Compound & Symmetry & Theory & Theoretical largest gap near E$_{F}$ [eV] & Theoretical HOMO-LUMO energy gap ΔE$_{HL}$ [eV] \\
\hline
BeZn$_{4}$Se$_{3}$Te$_{2}$ & Imm2, #44 & MS1 & 1.569 & 1.569 \\